DFT results

r²SCAN run on TiO2 (space group P42/mnm), rutile-type structure, in shear on (010) along [001], other stresses relaxed (remark: past the first instability in r2SCAN) finished: volume strain εV under 38.5% applied shear strain = 3.9 %
PBEsol on HSE06 geometries run on m-hafnium(IV) oxide, Ta substituting for Hf adjacent to C substituting for O, charge 0, spin 1/2, on the O site with 4 Hf at a mean 2.20 Å, about C1 symmetry, nucleus: Hf with 6 O at 2.03 to 2.29 Å and 1 C at 2.25 Å, 2.25 Å from the atom with the most spin (remark: this charge is never the stable one) finished: spin density integrated over the atom's Voronoi cell = 0.025 electrons
r²SCAN on r²SCAN+rVV10 geometries run on hydroxylated α-Al2O3(0001), with 15.3 bridging OH per nm², intact adsorbed Al(iBu)3, coverage 0.73 per nm² finished: adsorbate-induced vacuum level shift relative to the adsorbate-free surface = 0.79 eV
LAK on r²SCAN geometries run on amorphous mixed oxide of indium, gallium and zinc in the atomic proportions 1:3:2, Ga atom (bonded to 4 O; 3.47 Å from the defect) at interstitial H (charge +1; as a hydroxyl; nearest metals Ga at 2.4 Å, Zn at 2.6 Å, In at 3.0 Å, Ga at 3.1 Å and Zn at 3.3 Å) (remark: such values missed their lab check; a learned potential made the glass; the sign means little, as η is near 1) finished: ⁷¹Ga quadrupolar coupling constant C_Q = 12.2 MHz
r²SCAN+rVV10 run on H-terminated Si0.5Ge0.5(100)-(2×1) (one H per dimer atom), band of the rock of CH3 bonded to N (mixed with the rock of CH3 bonded to C; the higher in wavenumber of 2 such; 3 modes per cell) at the reacting site after the step Si-H* + Hf(NEtMe)4 → Si-Hf(NEtMe)3* + HNEtMe, A_cell = 1.2 nm² (remark: not checked against measurements; one random arrangement of the alloy; the product may have lower forms) finished: absolute IR intensity A per cell (E-field perpendicular to the surface) = 12 km/mol
transition-state theory on RPBE with PBEsol's prefactor run on single gold atom on the (100) face of palladium (remark: the same calculation in r2SCAN+rVV10 missed its lab check on barriers; the slab's magnetism may be an artefact; the prefactor is assumed, and may be tenfold off) finished: single-path rate of place exchange between adatom and surface atom at 25 °C = 0.0056 s⁻¹, single-path rate of place exchange between adatom and surface atom at 100 °C = 4.7 s⁻¹, single-path rate of place exchange between adatom and surface atom at 250 °C = 10000 s⁻¹, single-path rate of place exchange between adatom and surface atom at 400 °C = 740000 s⁻¹
HSE run on alpha-quartz silicon(IV) oxide (space group P3221), Tc substituting for Si, defect charge 0, electron spin 1/2, point symmetry ~C2 (remark: the ground state is unsure) finished: summed spin population Σρ(O) = 0.23 electrons, summed spin population Σρ(Si) = 0.02 electrons, summed spin population Σρ(Tc) = 0.76 electrons
r²SCAN run on orthorhombic yttrium(III) fluoride, C substituting for Y finished: Bader charge of the C atom in charge state +1 = 2.63 e, Bader charge of the C atom in charge state -1 = 1.31 e, Bader charge of the C atom in charge state -2 = 0.61 e, Bader charge of the C atom in charge state -3 = 0.03 e, Bader charge of the C atom in charge state -4 = -0.47 e, Bader charge of the C atom in charge state -5 = -1.06 e